First-principles data

Calculations on the (0001) surface plane of PbSnTe₂ (R3̄m, no. 166) (outermost layer a half layer of Pb, subsurface Te, from the bulk band edges) with r2SCAN+rVV10 yield an ionization potential of 3.81 eV. Calculations on Nb3VTe8 (R-3m) with r2SCAN+rVV10 yield a layer thickness between outermost nuclei of 3.65 Å, a layer strain when freed of 0.0 %, a layer spacing in the crystal of 7.05 Å and a shortest contact between layers of 4.02 Å. Calculations on a Ti-on-Mg antisite defect in LiNbO3-type magnesium titanate (under the most favorable growth conditions for the defect) with r2SCAN with HSE06 band edges yield a formation energy with Fermi level in mid gap of -2.45 eV. With r2SCAN with HSE06 band edges, we obtain for a F-on-O antisite defect in Al₂GeO₄F₂ (Pnma, no. 62) (4c lattice site at (0.03, 0.25, 0.28) in reduced coordinates) a zero phonon line (hole capture at charge 0) of 4.88 eV, a relaxation energy (hole capture at charge 0) of 2.13 eV, a mean phonon energy (hole capture at charge 0) of 67 meV, a lower bound on the Huang Rhys factor (hole capture at charge 0) of 31.7, a classical barrier to nonradiative capture (hole capture at charge 0) of 0.89 eV and an emission peak if radiative (hole capture at charge 0) of 2.75 eV. Calculations on interstitial Ga in Ga7AlAs8 (F-43m) (in the growth that favours it most) with r2SCAN with HSE06 band edges yield a formation energy with Fermi level in mid gap of 2.60 eV. With DFT-r2SCAN, we obtain for the (001) surface of Ag2B2SeS3 (C2) (ending in Ag over Se, from the bulk band edges) an ionization potential of 5.01 eV. With DFT-HSE06, we obtain for N on O's site next to interstitial H in bixbyite In2O3 (Ia-3) (remark: shallow levels aren't counted) a lowest stable charge of 0 e. Calculations on the (100) surface plane of Dy₂Pd₂In (P4/mbm, no. 127) (outermost layer a half layer of In, subsurface Pd) with DFT-r2SCAN yield a work function of 3.91 eV.